First-principles data

We ran rev-vdW-DF2 on Ru(CH2C(CH)CH2)* on Ru(10-15) (remark: this method missed its lab check) and found that its formation energy E_f with respect to solid ruthenium and gaseous CH4 and H2 is 2.83 eV. When a substitutional nitrogen impurity (N_O) in amorphous InGaZnO4 (at an O site originally bonded to Ga at 1.93 Å, Zn at 1.95 Å, Ga at 1.97 Å, Fermi level at the conduction band minimum, against ½N2 and ½O2) is calculated with DFT-HSE06 (remark: a learned potential made the glass; not checked against measurements, and a related check on crystals missed; one site in one model; includes a lasting rearrangement of the glass), the formation energy at charge +1 is 5.37 eV. We ran rev-vdW-DF2 on SiHF2 adsorbed on Mo(321) (remark: this method missed its lab check) and found that its formation energy referenced to gas-phase HF, SiH4 and H2 is -4.56 eV.